Computed values

[PW91] WC-type MoN (P-6m2): density of states within about 0.2 eV of the Fermi energy = 0.561 states/eV per atom, average band velocity magnitude at EF = 6.127 10⁵ m/s
[PBE] (111)-oriented PdCd3 surface (Pm-3m), 7.2 Å film (remark: doubtful: the k-mesh, or the interpolation on it, may be too coarse): density of states within about 0.2 eV of the Fermi energy = 0.439 states/eV per atom
[r²SCAN] (11-20)-oriented CuCrSe2 surface (R3m), 7.3 Å film (remark: doubtful): density of states within about 0.2 eV of the Fermi energy = 0.169 states/eV per atom, spin polarization near the Fermi level = 100 %
[RPBE] (100)-oriented ZrNiGe2 surface (Pmn21), 3.9 Å film (remark: doubtful): density of states within about 0.2 eV of the Fermi energy = 0.456 states/eV per atom